cubic AlIrNbTi (F-43m, no. 216), fixed NbIrCuAl cell by HISS (remark: without LO-TO splitting) → top optical phonon 362 cm-1
orthorhombic Al2NP (Pmc21, no. 26), at 12 GPa by DFT (PBEsol) (remark: without LO-TO splitting) → top optical phonon 744 cm-1
ScZrBi (P4/nmm) by DFT (PBEsol) (remark: without LO-TO splitting) → top optical phonon 236 cm-1
LaBrI2 (Cmcm), +3% biaxial strain in the (010) plane, other dimensions held by HSE06+D3 (remark: without LO-TO splitting) → top optical phonon 158 cm-1
trigonal BiCl6Tl (P312, no. 149), fixed InBiCl6 cell by rVV10 (remark: without LO-TO splitting) → top optical phonon 239 cm-1
tetragonal AgBO2 (I-42d, no. 122) by rev-vdW-DF2 (remark: without LO-TO splitting) → top optical phonon 935 cm-1
cubic F6GaNb (Fm-3m, no. 225) by AM05 (remark: without LO-TO splitting) → top optical phonon 665 cm-1
trigonal Al2As3Ga (P31m, no. 157) by DFT (PBEsol) (remark: without LO-TO splitting) → top optical phonon 354 cm-1
monoclinic CN3Nb2V2 (P2/m, no. 10) by SevenNet-0 (machine-learned potential) (remark: without LO-TO splitting) → top optical phonon 609 cm-1
cubic GaMn (P213, no. 198), at 10 GPa by MACE-MPA-0 (machine-learned potential) (remark: without LO-TO splitting) → top optical phonon 270 cm-1
monoclinic SSeTeZn3 (Cm, no. 8) by DFT (PBEsol) (remark: without LO-TO splitting) → top optical phonon 303 cm-1
tetragonal Ag2CdS4Zr (I-42m, no. 121) by hybrid DFT (HSE06) (remark: without LO-TO splitting) → top optical phonon 366 cm-1
tetragonal BFe2In2La (P4/mmm, no. 123) by hybrid DFT (HSE06) (remark: without LO-TO splitting) → top optical phonon 498 cm-1
cubic STaTe (F-43m, no. 216) by PET-OMAD-S (machine-learned potential) (remark: without LO-TO splitting) → top optical phonon 393 cm-1
hexagonal Cu2Nb (P6/mmm, no. 191) by HISS+SOC (remark: without LO-TO splitting) → top optical phonon 243 cm-1
Y6C3Se2S (C2/m), at 3 GPa by DFT (r2SCAN) (remark: without LO-TO splitting) → top optical phonon 475 cm-1
Pt5Se6Te4 (P3m1), +2.25% uniaxial strain along [11-20], other dimensions held by rVV10 (remark: without LO-TO splitting) → top optical phonon 188 cm-1
rhombohedral Mg4Se2SnTe3 (R3m, no. 160), under biaxial strain of +2% in the (0001) plane, other dimensions fixed by PET-OMat-S (machine-learned potential) (remark: without LO-TO splitting) → top optical phonon 264 cm-1
tetragonal AgLaMo2O8 (I-4, no. 82) by DFT (r2SCAN) (remark: without LO-TO splitting) → top optical phonon 893 cm-1
rhombohedral GaRuSr2 (R3m, no. 160) by SevenNet-l3i5 (machine-learned potential) (remark: without LO-TO splitting) → top optical phonon 266 cm-1
trigonal KO2Tl (P-3m1, no. 164) by DFT (PBEsol) (remark: without LO-TO splitting) → top optical phonon 415 cm-1
tetragonal Cd3SSe2 (I-4m2, no. 119) by DFT (PBEsol) (remark: without LO-TO splitting) → top optical phonon 256 cm-1
orthorhombic Ag4HfMg (Cmmm, no. 65), at 6 GPa by DFT (PBEsol) (remark: without LO-TO splitting) → top optical phonon 257 cm-1
tetragonal ordered Sc4ZrZn0.5Hg0.5 (I4/mmm, no. 139), uniaxial strain ε = -2% along [110] by PET-OMAD-S (machine-learned potential) (remark: without LO-TO splitting) → top optical phonon 216 cm-1
tetragonal CdGeIn2N4 (I-42m, no. 121) by PET-OMat-S (machine-learned potential) (remark: without LO-TO splitting) → top optical phonon 661 cm-1
Nb2RuCu (Cmmm) by SevenNet-0 (machine-learned potential) (remark: without LO-TO splitting) → top optical phonon 215 cm-1
monoclinic AgAs3Sn2 (Cc, no. 9) by PET-OMat-S (machine-learned potential) (remark: without LO-TO splitting) → top optical phonon 211 cm-1
orthorhombic BaNiO2 (Cmcm, no. 63) by DFT (r2SCAN) (remark: without LO-TO splitting) → top optical phonon 604 cm-1
La2Y2PSbBi2 (P2/m) by DFT (PBEsol) (remark: without LO-TO splitting) → top optical phonon 225 cm-1
tetragonal ordered Mg0.4Cd0.6Se (I-4m2, no. 119), under biaxial strain of +1% in the (001) plane, other dimensions fixed by DFT (PBEsol) (remark: without LO-TO splitting) → top optical phonon 302 cm-1
orthorhombic CoPtW (Imm2, no. 44), uniaxial strain ε = -1% along [010] by PET-OMat-S (machine-learned potential) (remark: without LO-TO splitting) → top optical phonon 212 cm-1
TlGeSbI6 (P312) by DFT (r2SCAN) (remark: without LO-TO splitting) → top optical phonon 151 cm-1